crystal & space group & method & maximum sphere-projected spin moment [Bohr magnetons] \\
\hline
V4GaSn & P4/mmm & DFT (r2SCAN) & 1.57 \\
Fe2NiIr & I4/mmm & DFT (r2SCAN) & 3.14 \\